DFT results

Task: estimate the r²SCAN result for Na2ZnSnS4 (I-42m).
Answer: density 3.001 g/cm³, mean distance to the nearest neighbour 2.458 Å, lattice constant a 5.476 Å, lattice constant c 13.22 Å and mean distance from the Na site to its 4 nearest neighbours 2.718 Å

Task: estimate the SevenNet-l3i5 (machine-learned potential) result for TiCu2Ga (P63/mmc) (remark: without LO-TO splitting).
Answer: highest zone-center phonon 240 cm⁻¹

Task: estimate the sX-LDA result for GaAl2As2Sb (P3m1).
Answer: theoretical smallest direct gap 0.620 eV and hole mass (harmonic mean over directions) 0.216 m_e

Q: What does HSE give for Ba2Ag3In (Cm)?
A: The density of states within about 0.2 eV of the Fermi level is 0.497 states/eV per atom.

Q: What does PET-MAD-S 1.6 (machine-learned potential) give for Ba2Zn2SiSn (P-6m2) (remark: without LO-TO splitting)?
A: The highest zone-center phonon is 211 cm⁻¹.

Task: estimate the r²SCAN result for Zr5Ir (Cmmm).
Answer: formation energy -0.25 eV per atom

Q: What does PET-OMat-S (machine-learned potential) give for Ti6HfNb2In3 (Cmmm) (under biaxial strain of +1.2% in the (001) plane)?
A: The energy relative to the unstrained cell is 1.479 meV/atom and the mean in-plane stress, positive in tension is 1.001 GPa.

Q: What does PET-MAD-S 1.6 (machine-learned potential) give for CdHg4S4Se (R3m)?
A: The lowest optical phonon at the zone centre (negative if imaginary) is 17.71 cm⁻¹.

Q: What does SOGGA11 give for YZrAl4 (F-43m)?
A: The density of states within about 0.2 eV of the Fermi level is 0.392 states/eV per atom.

Q: What does GGA-PBEsol give for Cs4Sr4AsPBi2 (I4mm)?
A: The lowest optical phonon at the zone centre (negative if imaginary) is 18.14 cm⁻¹.

Task: estimate the SOGGA result for ScZrRuPt (F-43m).
Answer: lowest optical phonon at the zone centre (negative if imaginary) 115.3 cm⁻¹

Q: What does r²SCAN+D3(BJ) give for ordered InTe0.5Se0.5 (Cm) (under uniaxial strain of +3% in the [010] direction, other dimensions fixed) (remark: doubtful: it relaxed to a cell whose proportions differ from the given one's by over 8%)?
A: The lowest optical phonon at the zone centre (negative if imaginary) is 59.01 cm⁻¹.

Q: What does PET-MAD-S 1.6 (machine-learned potential) give for SnGe5 (Imm2) (biaxially strained by +4.5% in the (010) plane, cell otherwise fixed)?
A: The lowest optical phonon at the zone centre (negative if imaginary) is 72.70 cm⁻¹.

Task: estimate the r²SCAN+rVV10 result for Cd2SnGeBr8 (P-1).
Answer: volume 30.2 Å³ per atom

Task: estimate the PBEsol+D3(BJ) result for Mg2HgZn3O6 (P3m1).
Answer: volume 12.4 Å³ per atom

Q: What does PBEsol+DMFT give for TiSi3C4 (P3m1)?
A: The largest lasting moment of a d shell in the paramagnet is 0.045 μB and the largest instantaneous moment of a d shell is 1.468 μB.

Task: estimate the PET-OMat-S (machine-learned potential) result for ordered Zr0.5Ti0.5N (P-3m1).
Answer: volume 10.9 Å³ per atom

Task: estimate the HSE06+BSE result for coesite (SiO2) (C2/c) (+1% biaxial strain in the (010) plane).
Answer: binding energy of the lowest direct exciton 1.009 eV and refractive index at 589 nm with excitons 1.643
In experiments on unstrained SiO2 (moganite, C2/c), the refractive index is 1.52 (at 589 nm, mean index). In experiments on unstrained SiO2 (α-quartz, P3121), the exciton binding energy is 0.6 eV (single crystal, approximate, absorption edge minus first exciton peak).

Q: What does mBEEF give for Rb2CdO2 (I4/mmm)?
A: The volume is 25.6 Å³ per atom.

Task: estimate the r²SCAN result for Ti2Co3NiAl6 (I4mm).
Answer: density 5.287 g/cm³, mean distance to the nearest neighbour 2.511 Å, lattice constant a 3.975 Å, lattice constant c 19.61 Å, mean distance from Ni to its 8 nearest neighbours 2.465 Å and mean distance from Co to its 8 nearest neighbours 2.455 Å

Q: What does vdW-DF3-opt1 give for InBiO4 (Cmmm) (remark: without LO-TO splitting)?
A: The highest zone-center phonon is 647 cm⁻¹.

Q: What does r²SCAN give for SrIn5 (P6/mmm) (applied [11-20]–[0001] shear of +1.12%)?
A: The lowest optical phonon at the zone centre (negative if imaginary) is 39.23 cm⁻¹.

Q: What does HSE give for BaAg2SiSe4 (I-42m) (under biaxial strain of +1.5% in the (001) plane)?
A: The theoretical band gap is 1.10 eV.
Experimentally, unstrained BaAg2SiSe4 (tetragonal, I-42m) has a band gap of 1.83 eV.

Task: estimate the PET-MAD-S 1.6 (machine-learned potential) result for BaRh3B2 (P6/mmm).
Answer: elastic constant C44 65.29 GPa, Poisson's ratio (Hill average) 0.282, longitudinal speed of sound in a polycrystal 5.654 km/s, transverse speed of sound in a polycrystal 3.115 km/s and elastic Debye temperature 427.9 K

Task: estimate the GGA-PBEsol result for AlB3N4 (P-43m) (under an applied pressure of 8 GPa).
Answer: volume 6.8 Å³ per atom

Task: estimate the MN12-SX result for InGa6P5As2 (R3m).
Answer: theoretical band gap 1.11 eV

Task: estimate the r²SCAN result for AgAlS2 (R-3m) (under biaxial strain of +1% in the (0001) plane).
Answer: lattice constant a 3.561 Å, lattice constant c 21.77 Å, density 4.147 g/cm³, mean distance to the nearest neighbour 2.371 Å, shortest distance from Al to its first shell of neighbours 2.418 Å and longest distance from Al to its first shell of neighbours 2.418 Å
Measurements on unstrained AgAlS2 (chalcopyrite, I-42d) find a density of 3.94 g/cm³.

Task: estimate the r²SCAN+rVV10 result for Zr3S5Te (P31m).
Answer: formation energy -1.73 eV per atom

Task: estimate the SevenNet-0 (machine-learned potential) result for Ba2CuAuO4 (P4/mmm) (under biaxial strain of -3% in the (100) plane).
Answer: volume 17.3 Å³ per atom

Q: What does r²SCAN+D3(BJ) give for N (Immm) (at 6 GPa) (remark: doubtful: two programs disagree under rev-vdW-DF2)?
A: The lattice constant c is 4.190 Å.

Q: What does GGA-PBEsol give for ordered Ba0.5Ca0.5Mg (P4/mmm)?
A: The formation energy is -0.04 eV per atom.

Q: What does r²SCAN give for Ra2Be4AsP3 (Amm2)?
A: The volume is 19.4 Å³ per atom.